| Formula | System | Method | Remark | Result |
|---|---|---|---|---|
| W(001)/o-Hf0.5Zr0.5O2/W(001) capacitor with an excess of 6.0 O/nm² | O atom (bonded to 2 Hf at 2.12 to 2.23 Å and 2 Zr at 2.20 to 2.33 Å; 3.2 Å from the defect's centre; 4.0 Å into the orthorhombic Hf0.5Zr0.5O2 from the electrode's outer plane that the polarization points towards) at interstitial O (1.9 Å into the orthorhombic Hf0.5Zr0.5O2 from the electrode's outer plane that the polarization points towards) in a stack | LAK ΔSCF on r2SCAN geometries | atoms' shifts narrowly missed their lab check; one small model of the interface; the stack has a lower, rebuilt form; includes a wider rearrangement of the stack; the oxide's binding energies are probably too high | O 1s BE (vs. EF, calibrated to one measured line) 530.56 eV |
| TiO2(101) (anatase, clean surface) | O atom (bonded to O and 2 Ti of the surface) of adsorbed atomic O, coverage 0.86 per nm² | PBEsol ΔSCF on r2SCAN+rVV10 geometries | - | O 1s core ionization energy (relative to the vacuum level of the surface with no adsorbate, calibrated using one experimental peak) 538.20 eV; O 1s binding energy shift relative to the substrate peak 2.53 eV |